Calculated properties

## In2H2Cl3F in Fmmm
PBEsol results
remark: doubtful: the cell and its end members may not have kept one structure
excess enthalpy over a mechanical mixture of P4/mmm InHF2 and P4/mmm InHCl2: 22.75 meV per atom